Simulation summary

At the r2SCAN+rVV10 level, BaCuZnAs₂ in I4̄m2 shows a V/N of 21.5 Å³ per atom.
At the r2SCAN meta-GGA level, Ca₂Sn₃O₈ in C2/m shows a maximum directional lattice thermal conductivity at 300 K from the Boltzmann transport equation with r2SCAN of 12.78 W/m-K, a phonon mean-free-path at a normalised accumulated thermal conductivity of 0.5 at 300 K (Peierls–Boltzmann equation, r²SCAN) of 67.9 nm, a r2SCAN-BTE orientationally averaged lattice thermal conductivity at 300 K in the isotopically pure limit of 10.66 W/m-K and a r2SCAN BTE 4ph share of heat-carrying phonon scattering at T = 300 K of 3 %.
At the r2SCAN+rVV10 level, CaCeV₂O₈ in I4̄m2 shows a formation enthalpy of -3.12 eV/atom.
According to DD-r2SCANH with spin-orbit coupling, In2Ge2O7 in Fd-3m has a DD-r²SCANH Eg(min. direct) − Eg(fundamental) of 0.00 eV.